## Cs$_2$AuI [R3m]
SCAN+rVV10 results
energy of formation: -1.10 eV/atom

## Rb$_2$CdZrO$_4$ [I$\bar{4}$]
r²SCAN+D3(BJ) results
energy of formation: -2.27 eV/atom

## In3GaSb4 [R3m]
rev-vdW-DF2 results
remark: doubtful: it includes the strain energy of another functional's geometry
energy of formation: -0.07 eV/atom

## HfSnO$_4$ [Pmmm]
DFT (PBEsol) results
energy of formation: -2.70 eV/atom

## Ti$_2$SiO$_6$ [P$\bar{3}$1m]
MACE-MPA-0 (machine-learned potential) results
energy of formation: -2.85 eV/atom

## CaSiN$_2$ [I$\bar{4}$2d]
HSE06 hybrid DFT results
energy of formation: -1.29 eV/atom

## Nb$_2$Pd [P4/nmm]
HSE06 hybrid DFT results
energy of formation: -0.30 eV/atom

## BaSb$_2$Bi [C2/m]
DFT (PBEsol) results
energy of formation: -0.48 eV/atom

## KAuS2 [P4/mbm]
PET-OMat-S (machine-learned potential) results
energy of formation: -0.60 eV/atom

## Zr$_3$Pd$_4$Bi$_2$As$_2$ [I$\bar{4}$2m]
HSE06 hybrid DFT results
energy of formation: -0.79 eV/atom

## BaLuB$_2$O$_6$ [R$\bar{3}$]
OFR2 results
energy of formation: -2.76 eV/atom

## GaFeN$_8$ [P$\bar{1}$]
r2SCAN meta-GGA results
remark: doubtful: two programs disagree under PBEsol
energy of formation: 0.58 eV/atom